First-principles data

crystal  symmetry  case  functional  remark  result
hydroxylated monoclinic HfO₂ (1̄11) facet with 2.3 terminal OH and 2.3 μ-OH groups per nm²  -  surface O atom (bonded to 2 Hf, and to S of the adsorbate; 0.9 Å below the adsorbate-free surface's top heavy atom) beside adsorbed atomic S, 0.76 nm⁻² coverage  r2SCAN+rVV10  a bond of the surface opens  O–Hf bond length 2.14 Å; d(O–S_ads) 1.73 Å
5-atom Mn nanocluster on a single-layer 1T-HfS₂ nanosheet  -  lowest-energy flat-lying configuration  r2SCAN+rVV10  the flat form isn't level  shortest Mn-Mn distance in the cluster 2.55 Å; minimum distance to surface S atoms 2.27 Å; net atomic charge summed over the cluster, Bader method 2.62 e; cluster net spin magnetic moment from Hirshfeld analysis 4.5 μB; cluster adhesion energy referenced to the unrelaxed gas-phase cluster in its supported shape (positive means bound) 6.30 eV
amorphous SiO2 with 4.1 F per nm²  -  ligand transfer F* + BBr3 → Br* + BFBr2, which hands Br to a top Si atom (originally bonded to 3 O and 1 F), 1.45 nm² cell  ωB97M-V//r2SCAN+rVV10  r2SCAN+rVV10 missed its lab check on barriers; one patch of a glass that a learned potential made; the surface is metastable, as it has a lower form  intrinsic barrier from the adsorbed state 1.59 eV; TS energy relative to separated reactants 1.03 eV; reverse activation energy from the adsorbed products 1.55 eV; E_a,overall (largest rise from any state to a later one, incl. desorption) 1.59 eV
Mo₃Si (molybdenum silicide)  Pm3̄n  vacancy-assisted Al migration, Mo-site substitutional–vacancy pair, vacancy also on the Mo site  DFT (r2SCAN)  not checked against measurements  binding energy of the solute–vacancy pair (positive values mean binding) 0.30 eV
2×1-reconstructed Si(100) slab with both atoms of every dimer singly F-terminated  -  surface Si atom (bonded to F and 2 Si, and to F of the adsorbate; 1.5 Å below the adsorbate-free surface's top heavy atom) beside reacted hexafluorobutadiene (split into C4F5 (on Si) and F (on Si)), 0.85 nm⁻² coverage  r2SCAN+rVV10  other products may be lower  Si–F bond length 1.60 Å; lower end of the Si–Si bond-length range 2.33 Å; longest Si–Si bond length 2.35 Å; d(Si–F_ads) 1.59 Å
wurtzite AlN  P6₃mc  Zr_Al–Sc_Al pair, charge 0, spin 1/2, about C1 symmetry, nucleus: Sc with 4 N at 2.05 to 2.10 Å, part of the defect, 3.02 Å from the atom with the most spin  hybrid DFT (HSE06)  transition-metal guests' couplings missed their lab check; the orbital term is left out, and may be large  isotropic ⁴⁵Sc hyperfine coupling constant A_iso 14.5 MHz; (A_∥ − a_iso)/2 for the ⁴⁵Sc nucleus 29.0 MHz
monoclinic Ga₂O₃  -  V_Ga–F_O pair, Ga site with 4 O neighbours at a mean 1.84 Å and O site with 3 Ga neighbours at a mean 1.91 Å, magnetic moment 1 μ_B at q = -1 and 0 μ_B at q = -2, metastable configuration at q = -2  hybrid DFT (HSE06)  the host also self-traps holes; such values missed their lab check  emission FWHM at 0 K for hole capture in charge state -2 0.54 eV
amorphous In-Ga oxide (In:Ga = 1:5)  -  In atom (bonded to 6 O; 3.76 Å from the defect) at an O vacancy (charge +2; the missing O was bonded to 1 In and 2 Ga; nearest metals Ga at 2.1 Å, In at 2.3 Å, Ga at 3.1 Å, Ga at 3.5 Å and In at 3.6 Å)  DFT (r2SCAN)  not checked against measurements; a learned potential made the glass; without the cell's charged background, about 0.2 eV higher per unit of positive charge; with the core hole its sign may differ  initial-state In 1s core-level shift (CLS) from the mean In binding energy in the defect-free film 0.63 eV; initial-state ΔBE(In 1s) vs. the same atom without the defect 0.46 eV